Relaxed structures from a DFT study of CH adsorbed on Si-terminated CoSi2(111) precovered with 16.1 Si per nm²

They can include metastable forms and reference structures, such as a clean host or a free molecule. Learned potentials proposed many of the starting structures, and made any amorphous part.

A slab (CCo36HSi90), relaxed in rev-vdW-DF2 with the first 54 atoms held:
128
Lattice="11.3475 0 0 -5.6737 9.8272 0 0 0 27.5" pbc="T T F"
Si 0 2.184 6
Si 3.783 2.184 6
Si 7.565 2.184 6
Si -1.891 5.46 6
Si 1.891 5.46 6
Si 5.674 5.46 6
Si -3.782 8.735 6
Si 0 8.735 6
Si 3.783 8.735 6
Co 1.891 1.092 6.772
Co 5.674 1.092 6.772
Co 9.456 1.092 6.772
Co 0 4.368 6.772
Co 3.783 4.368 6.772
Co 7.565 4.368 6.772
Co -1.891 7.643 6.772
Co 1.891 7.643 6.772
Co 5.674 7.643 6.772
Si 0 0 7.544
Si 3.783 0 7.544
Si 7.565 0 7.544
Si -1.891 3.276 7.544
Si 1.891 3.276 7.544
Si 5.674 3.276 7.544
Si -3.783 6.552 7.544
Si 0 6.552 7.544
Si 3.783 6.552 7.544
Si 1.891 1.092 9.088
Si 5.674 1.092 9.088
Si 9.456 1.092 9.088
Si 0 4.368 9.088
Si 3.783 4.368 9.088
Si 7.565 4.368 9.088
Si -1.891 7.643 9.088
Si 1.891 7.643 9.088
Si 5.674 7.643 9.088
Co 0 0 9.861
Co 3.783 0 9.861
Co 7.565 0 9.861
Co -1.891 3.276 9.861
Co 1.891 3.276 9.861
Co 5.674 3.276 9.861
Co -3.783 6.552 9.861
Co 0 6.552 9.861
Co 3.783 6.552 9.861
Si 0 2.184 10.633
Si 3.783 2.184 10.633
Si 7.565 2.184 10.633
Si -1.891 5.46 10.633
Si 1.891 5.46 10.633
Si 5.674 5.46 10.633
Si -3.782 8.735 10.633
Si 0 8.735 10.633
Si 3.783 8.735 10.633
Si 1.922 3.248 12.186
Si -1.865 3.253 12.184
Si 5.694 3.251 12.186
Si -3.761 6.544 12.179
Si 0.031 6.541 12.18
Si 3.81 6.551 12.181
Si -5.647 9.814 12.179
Si -1.866 9.81 12.184
Si 1.916 9.814 12.176
Co -1.869 5.448 12.927
Co 1.923 5.444 12.928
Co 5.692 5.448 12.935
Co 0.025 2.163 12.961
Co 3.804 2.154 12.974
Co 7.586 2.164 12.962
Co -3.762 8.726 12.954
Co 0.023 8.724 12.951
Co 3.805 8.736 12.961
Si 1.905 1.074 13.747
Si 5.693 1.074 13.742
Si 9.474 1.087 13.728
Si 3.802 4.348 13.703
Si 0.022 4.359 13.685
Si 7.579 4.359 13.688
Si -1.875 7.64 13.704
Si 1.913 7.632 13.7
Si 5.689 7.635 13.706
Si 1.926 5.443 15.215
Si 5.674 5.449 15.223
Si -1.876 5.475 15.209
Si 0.019 8.726 15.249
Si 3.796 2.135 15.28
Si 0.027 2.178 15.254
Si 7.566 2.18 15.255
Si -3.769 8.727 15.251
Si 3.795 8.745 15.254
Co 3.799 4.333 16.044
Co 0.036 4.384 16.014
Co 7.561 4.386 16.018
Co 1.911 7.617 16.039
Co 5.678 7.631 16.05
Co 1.88 1.058 16.134
Co 5.709 1.059 16.121
Co 9.466 1.139 16.112
Co -1.876 7.638 16.053
Si -1.877 3.384 16.696
Si 3.796 6.507 16.745
Si 1.898 3.264 16.771
Si 5.695 3.261 16.77
Si -3.765 6.555 16.755
Si 0.007 6.553 16.752
Si -1.878 9.81 16.804
Si 1.945 9.804 16.774
Si 5.641 9.812 16.79
Si 9.523 1.408 18.299
Si 0.045 4.43 18.313
Si 7.569 4.406 18.323
Si 1.936 7.459 18.333
Si 5.646 7.482 18.344
Si 3.802 4.263 18.364
Si -1.878 7.635 18.372
Si 1.83 1.081 18.47
Si 5.745 1.069 18.459
Si 2.009 9.57 19.318
Si 1.859 3.285 19.435
Si 5.741 3.271 19.431
Si -1.842 3.522 19.415
Si -3.762 6.54 19.438
Si 5.56 9.586 19.388
Si -1.885 9.808 19.43
Si 3.794 6.401 19.451
Si 0.004 6.547 19.451
C 9.431 0.302 19.842
H 9.42 0.918 20.751
